Calculated properties

Q: What does DFT (PBEsol) give for SnC2N4 in Pn-3m (remark: without LO-TO splitting)?
A: The top zone-centre optical mode is 2375 cm⁻¹.

Task: estimate the DFT (PBEsol) result for Ta₄ON in I-4m2 (remark: without LO-TO splitting).
Answer: top zone-centre optical mode 605 cm⁻¹

Q: What does DFT (PBEsol) give for CaO2 in Pa-3 (remark: without LO-TO splitting)?
A: The top zone-centre optical mode is 900 cm⁻¹.

Task: estimate the DFT (r2SCAN) result for Au2AgIn2Sn in P-4m2 (-0.75% biaxial strain in the (001) plane) (remark: without LO-TO splitting).
Answer: top zone-centre optical mode 150 cm⁻¹